DFT results

[r²SCAN] one additional S atom incorporated in an amorphous Ti₃₅Al₁₅N₅₀ matrix, in one cell, at the most stable site, with nearby atoms Ti 2.35, Ti 2.39, Ti 2.45, Ti 2.50, Al 2.54, Ti 2.60 Å away, without zero-point energy (remark: not checked against measurements; a site's energy may be too low, if the glass itself settled; a most stable site has a host atom moved to another place, and a lower one may have been missed; a learned potential made the glass): lowest site solution energy per atom referenced to gaseous S₂ in its triplet state = -3.22 eV
[RPBE on rescaled r2SCAN geometries] an extra B atom in amorphous Ta36Si14N50, in one cell, at the most stable site, with nearby atoms N 1.44, N 1.52, N 1.53, Si 2.19, Ta 2.58, Ta 2.71, Ta 2.95 Å away, without zero-point energy (remark: not checked against measurements; a learned potential made the glass): E_sol per atom at the most stable site, α-rhombohedral B reference = -0.52 eV